{"compound": "gaseous SeO(OH)", "system": "name: hydroxooxoselenium", "method": "ωB97X-D3(BJ)", "charge on the Se atom from Hirshfeld population analysis (HPA) [e]": 0.42, "Hirshfeld charge of the lone O atom attached to the central Se atom [e]": -0.34, "charge on the hydroxy group from Hirshfeld population analysis [e]": -0.09, "Hirshfeld ρ_s(Se)": 0.57, "Hirshfeld spin population on the terminal O atom bonded to the central Se": 0.35, "OH ligand Hirshfeld spin population": 0.08}
{"compound": "gaseous Se(iPr)2⁻", "system": "doublet, in loosely held pieces, anion of: diisopropylselenium", "method": "ωB97X-D3(BJ)", "remark": "the ion is at best metastable", "charge on the Se atom from Hirshfeld population analysis (HPA) [e]": -0.57, "Hirshfeld ρ_s(Se)": 0.02}